* the reaction HCOOH* → CHOH* + O* on Ir(111) precovered with 1.9 hfac per nm², 1.61 nm² cell, hfac: hexafluoroacetylacetonate: r²SCAN+rVV10//rev-vdW-DF2 (remark: not checked against measurements) ΔE<sub>rxn</sub> (species adsorbed separately) 0.07 eV